DFT results

r2SCAN+rVV10 gives CaFI/TiNBr bilayer an areal binding energy of 9.76 meV Å⁻², a van der Waals gap of 3.71 Å and an interface dipole of -0.00315 eV. r2SCAN+rVV10 predicts that SrFI/BiOBr bilayer has an areal binding energy of 9.44 meV Å⁻², a van der Waals gap of 3.68 Å and an interface dipole of -0.00578 eV. r2SCAN+rVV10 predicts that SnSe2/WSeTe bilayer (remark: unreliable, as it has next to no gap) has an areal binding energy of 15.6 meV Å⁻², a van der Waals gap of 3.68 Å and an interface dipole of 0.392 eV. r2SCAN+rVV10 predicts that Sb2Te3/In2Se3-down bilayer has an areal binding energy of 13.8 meV Å⁻², a van der Waals gap of 3.52 Å and an interface dipole of -0.128 eV. r2SCAN+rVV10 predicts that In2Se3-tet/MoSe2 bilayer has an areal binding energy of 14.5 meV Å⁻², a van der Waals gap of 3.51 Å and an interface dipole of -0.0153 eV. r2SCAN+rVV10 predicts that WS2/GeBi2Te4 bilayer has an areal binding energy of 15.8 meV Å⁻², a van der Waals gap of 3.52 Å and an interface dipole of 0.0456 eV. r2SCAN+rVV10 predicts that YOBr/WTeS bilayer has an areal binding energy of 13.5 meV Å⁻², a van der Waals gap of 3.45 Å and an interface dipole of -0.0817 eV. r2SCAN+rVV10 gives MoS2/ZrNCl bilayer an areal binding energy of 14.7 meV Å⁻², a van der Waals gap of 3.40 Å and an interface dipole of 0.0778 eV. r2SCAN+rVV10 gives PtSSe/PtTeS bilayer an areal binding energy of 15.7 meV Å⁻², a van der Waals gap of 3.32 Å and an interface dipole of -0.294 eV. r2SCAN+rVV10 gives HfSSe/PtSeTe bilayer (remark: unreliable, as it has next to no gap) an areal binding energy of 14.5 meV Å⁻², a van der Waals gap of 3.63 Å and an interface dipole of 0.158 eV. r2SCAN+rVV10 gives ZnPS3/PtSeS bilayer an areal binding energy of 14.3 meV Å⁻², a van der Waals gap of 3.40 Å and an interface dipole of -0.119 eV. r2SCAN+rVV10 predicts that WSe2/SnSe bilayer has an areal binding energy of 20.0 meV Å⁻², a van der Waals gap of 3.40 Å and an interface dipole of -0.0432 eV.